Formula, Space group, Functional, Remark, Formation energy [eV per atom]
Zr2Pt2Te3Se5, Pm, HSE06, doubtful: it includes the strain energy of another functional's geometry, -0.9
SrMg5O6, C2/m, vdW-DF-cx, doubtful: it includes the strain energy of another functional's geometry, -2.8
VCo₃Ni₂, "C2/m, monoclinic", PBEsol, doubtful, -0.1
MnCoPdAu₆, "Cm, monoclinic", r2SCAN, -, -0.1